DFT results

Crystal & Space group & Functional & Result \\
\hline
ScRu$_2$Ga & P4/mmm, #123 & r2SCAN meta-GGA & bulk modulus B 184 GPa \\
Cu$_2$Si$_2$S$_5$ & Cmc2$_1$, #36 & r2SCAN+rVV10 & volumetric mass density 3.40 g/cc; energy above the convex hull of competing phases 14 meV atom⁻¹; cohesion energy 4.31 eV atom⁻¹ \\